Crystal & System & Theory & Remark & Result \\
\hline
gas-phase DEA reaction Ge$_2$H$_6$ + e⁻ → GeH$_2$(GeH$_3$)⁻ + H & - & ωB97M-V//ωB97X-D3(BJ) & not checked against measurements & thermochemical threshold energy at 0 K 1.36 eV \\
Sn-alloyed polar Pca2₁ Hf$_{0.5}$Zr$_{0.5}$O$_2$ with Sn on 6.25% of cation sites & unstressed, disorder represented by a single Hf$_{15}$Zr$_{15}$Sn$_2$O$_{64}$ quasirandom cell & r²SCAN+rVV10 & not checked against measurements & lattice constant a 5.255 Å; lattice constant b 5.036 Å; lattice constant c 5.064 Å \\
dissociation of CNH$_2$* into NH$_2$* and C* on Mo/N-terminated β-Mo$_2$N(001) & - & rev-vdW-DF2 & this method missed its lab check & activation barrier from the adsorbed reactant 0.59 eV \\
amorphous form of Ga$_2$O$_3$ & O atom (neighbours Ga at 1.90 Å (which has 4 O), Ga at 1.91 Å (4 O), Ga at 1.96 Å (5 O); 2.48 Å from the defect) at an O vacancy (charge +2; the missing O was bonded to 3 Ga; nearest metals Ga at 2.3 Å, Ga at 2.4 Å, Ga at 2.7 Å, Ga at 3.0 Å and Ga at 3.3 Å) & HSE06 on r²SCAN geometries & such values missed their lab check; a learned potential made the glass & quadrupole coupling C_Q of ¹⁷O 7.75 MHz; field-gradient asymmetry η 0.17 \\